TaFePt2 (I4/mmm), (100) surface, 5.7 Å film; DFT-r2SCAN; net magnetic moment 0.76 μB per atom
CoNi4Pt2, (100) surface slab, thickness t ≈ 8 Å (ordered-cell indices), Pd substitution at the outermost Pt sites; DFT-HSE06; net magnetic moment 1.01 μB per atom
B2CoNi4Pd (Pm); DFT-r2SCAN; net magnetic moment 0.29 μB per atom
HfNbMn2 (Fm-3m), (110) surface, 4.3 Å film; DFT-r2SCAN; net magnetic moment 0.95 μB per atom
Fe5Co3 (Im-3m); TM; net magnetic moment 2.31 μB per atom
CoNi5Ga2 (I4/mmm); SCAN+rVV10; net magnetic moment 0.39 μB per atom
Co5Mn (P4/mmm); DFT-r2SCAN (remark: doubtful); net magnetic moment 2.00 μB per atom
Cr3FeTa2 (R-3m); DFT-PBEsol; net magnetic moment 0.23 μB per atom